compound, space group, case, theory, remark, result, experiment
hafnium zirconium carbide (Hf6Zr2C), Pmn21, no spin, DFT-r2SCAN, -, density 11.23 g/cm³; cohesive energy 6.56 eV/atom; states at Fermi level 0.622 per eV per atom, -
Ge5SiO12, P-1, -, DFT-r2SCAN, -, net moment 0.00 μB/atom, -
nickel selenide (NiSe4), P2/m, -, r²SCAN+rVV10, -, density 5.66 g/cm³; energy above competing phases 40 meV/atom; cohesive energy 3.31 eV/atom; states at Fermi level 0.22 per eV per atom, -
HgAu2In4Te8, P-42m, -, DFT-r2SCAN, -, energy of formation -0.37 eV/atom, -
bismuth iron oxide (Bi2FeO5), P-1, -, r²SCAN+U+rVV10, -, largest atomic moment 3.93 μB; magnetisation 0.00 T; lead of parallel spins over the best other order -108 meV per magnetic atom, -
manganese tin silicide (Mn2Sn3Si4), I4/mmm, -, DFT-r2SCAN, -, density 6.09 g/cm³; energy above competing phases 150 meV/atom; cohesive energy 3.89 eV/atom; states at Fermi level 0.24 per eV per atom, -
calcium copper selenide (Ca2CuSe3), P21/c, -, DFT-r2SCAN, -, calculated least direct gap 0.78 eV, -
Mg2Cr5C3, R3m, -, DFT-r2SCAN, -, net moment 0.20 μB/atom, -
TiBa2SiP4, P-4m2, -, DFT-r2SCAN, -, net moment 0.00 μB/atom, -
intermetallic CrRuAl3, I4mm, -, DFT-r2SCAN, -, energy of formation -0.46 eV/atom, -
molybdenum pentoxide, Pnna, -, r²SCAN+U, -, volume 19.5 Å³/atom, -
cesium mercury telluride (Cs2HgTe), Fm-3m, -, DFT-HSE06, -, calculated band gap 2.44 eV, -
Ru3Te5, Pmn21, -, r²SCAN+rVV10, -, net moment 0.00 μB/atom, -
BeMnO2, Pca21, -, r²SCAN+U, -, density 4.19 g/cm³; energy above competing phases 58 meV/atom, -
rutile MgF2, P42/mnm, -, diffusion Monte Carlo on cohesion (with LDA's fixed nodes), -, cohesive energy by diffusion Monte Carlo 4.98 eV per atom, cohesive energy 4.91 eV per atom (heats of formation)
gold ruthenium selenide (Au2RuSe3), P21, -, r²SCAN+rVV10, -, density 9.79 g/cm³; energy above competing phases 271 meV/atom; cohesive energy 3.77 eV/atom, -
Ge2Te, Ama2, -, r²SCAN+rVV10, -, energy of formation 0.01 eV/atom, -
Nb12Ta2Na7K7O28, P-3, -, r²SCAN+rVV10, -, energy of formation -2.47 eV/atom, -
intermetallic Mn9Ga5Al2, P4/mmm, -, DFT-r2SCAN, -, calculated band gap 0.00 eV, -
calcium nickel scandium oxide (CaNiScO4), Pnma, -, r²SCAN+U, -, net moment 0.00 μB/atom, -
Y2CoRu2, Cmce, -, DFT-r2SCAN, -, density 7.47 g/cm³; energy above competing phases 46 meV/atom; cohesive energy 5.34 eV/atom; states at Fermi level 0.57 per eV per atom, -
(01-12) Ti2C3N6 surface, R-3c, -, DFT-r2SCAN, -, surface energy 0.42 J/m2, -
intermetallic Ti3Sn8, Pmmm, -, DFT-r2SCAN, -, largest atomic moment 0.75 μB; magnetisation 0.00 T; size of the spin polarisation at Fermi level 0.00 %; lead of parallel spins over the best other order -4.1 meV per magnetic atom, -
cesium titanium bismuth telluride (CsTi2BiTe), I4mm, (110) face, DFT-r2SCAN, -, surface energy 0.47 J/m2, -
nickel zirconium oxide (Ni2ZrO4), P41, -, r²SCAN+U, -, net moment 0.00 μB/atom, -
magnesium rhodium zinc boride (Mg2Rh5ZnB2), P4/mbm, -, "r²SCAN+DMFT at 600 K with a fixed double counting, paramagnetic", -, "paramagnet's gap by DMFT 0.0 eV; mass enhancement by DMFT 1.10; electronic heat capacity coefficient γ by DMFT, per formula unit 6.9 mJ/(mol K²); largest instantaneous local moment along one axis by DMFT 1.14 μB; paramagnet's largest lasting local moment along one axis by DMFT 0.04 μB", -
niobium nickel silicide (Nb3Ni2Si3), Cmcm, -, the RPA on the bulk modulus (on r²SCAN's orbitals), -, bulk modulus by the RPA 207 GPa, -
CoCO3F, P2/m, -, r²SCAN+U+rVV10, the magnetic order is undecided, net moment 0.50 μB/atom, -
CaSn2Se4F2, R-3m, -, DFT-r2SCAN, -, energy of formation -1.63 eV/atom, -
LaPtP, P63/mmc, -, the relaxation of a second structure type (r²SCAN), -, calculated change of the functional's gap to the half-Heusler form 0.00 eV; change of volume to the half-Heusler form 10.4 %, -
Cr2V2O7, P-1, -, "r²SCAN+U fit to orders, Monte Carlo", -, Curie temperature by the fit to orders 142 K, -
Ti2CN4, P-1, -, r²SCAN+rVV10, -, energy of formation -1.10 eV/atom, -